Computed values

Within PBEsol on HSE06 geometries, C on O's site next to Ge on Zr's site in monoclinic ZrO2 [P21/c] (charge -1, spin 1/2, on the O site with 4 Zr at a mean 2.21 Å, about C1 symmetry, nucleus: O with 3 Zr at 2.08 to 2.15 Å, 2.61 Å from the atom with the most spin) (remark: this charge is never the stable one) is found to have an a_iso(¹⁷O) of -18.6 MHz, an electron–nuclear dipolar coupling constant T for ¹⁷O (A∥ = A_iso + 2T) of -13.3 MHz, an oxygen-17 quadrupole coupling constant (QCC) of 1.13 MHz and a local spin population from Voronoi analysis of 0.087 electrons.
Within HSE06, Mg on Al's site in θ-Al2O3 [C2/m] (charge +1, spin 1, on the Al site with 6 O at a mean 1.93 Å, about Cs symmetry, nucleus: O with 2 Al at 1.73 Å and 1 Mg at 1.94 Å, 2.82 Å from the atom with the most spin) is found to have an a_iso(¹⁷O) of -4.20 MHz, an electron–nuclear dipolar coupling constant T for ¹⁷O (A∥ = A_iso + 2T) of -3.41 MHz, an oxygen-17 quadrupole coupling constant (QCC) of 3.07 MHz, an EFG asymmetry parameter η of 0.18, a local spin population from Voronoi analysis of 0.051 electrons and a N_s↑ − N_s↓ in the atom's PAW sphere of 0.001 electrons.
An Agᵢ center in monoclinic HfO₂ [P2₁/c, #14] (charge +2, spin 1/2, about Ci symmetry, nucleus: O with 3 Hf at 2.03 to 2.14 Å, 4.74 Å from the atom with the most spin, mean of 2 alike) was studied in r²SCAN on HSE06 geometries (remark: in a test radical the isotropic part was over 25% off the all-electron value), where its a_iso(¹⁷O) equals -3.04 MHz and its electron–nuclear dipolar coupling constant T for ¹⁷O (A∥ = A_iso + 2T) equals -1.72 MHz.
The N_O-N_O associate in HfZrO₄ [Pc, #7] (polar orthorhombic phase, Hf and Zr in alternate (001) planes, charge -1, spin 1/2, on the O site with 2 Hf and 1 Zr at a mean 2.11 Å and the O site with 2 Hf and 2 Zr at a mean 2.19 Å, about C1 symmetry, nucleus: O with 2 Zr at 2.14 to 2.26 Å and 2 Hf at 2.15 to 2.25 Å, 2.79 Å from the atom with the most spin) was studied in DD-PBE0 on HSE06 geometries (remark: this charge is never the stable one), where its a_iso(¹⁷O) equals -10.9 MHz, its electron–nuclear dipolar coupling constant T for ¹⁷O (A∥ = A_iso + 2T) equals -4.27 MHz, its oxygen-17 quadrupole coupling constant (QCC) equals -1.53 MHz and its local spin population from Voronoi analysis equals 0.025 electrons.